* tetragonal Sc$_{4}$CSeS$_{2}$ (space group I4/mmm): r2SCAN (remark: doubtful: the cell and its end members may not have kept one structure) formation energy referenced to the I4/mmm phases of Sc$_{4}$CS$_{3}$ and Sc$_{4}$CSe$_{3}$ 3.471 meV per atom